Simulation summary

Compound, Space group, Case, Method, Magnetic moment [μB/atom], observed
FeMnP2S6, No. 5, "two-dimensional structure, 1-layer slab", r²SCAN+rVV10, 0.90, -
CoPd, R-3m, -, PBE, 1.08, "CoPd (Fm-3m): saturation moment per atom = 1.16 μB (extrapolated to 0 K and infinite field, magnetic induction)"
Fe-Ni compound Fe2Ni3, -, "film with its surfaces parallel to the (001) planes, slab thickness ca. 13 Å, Miller indices {110} in the underlying cubic lattice, Pt substitution at the outermost Ni positions", AM05, 1.49, -
NdB6 (neodymium hexaboride), No. 221, "(110) surface, 8.7 Å slab", r2SCAN, 0.51, -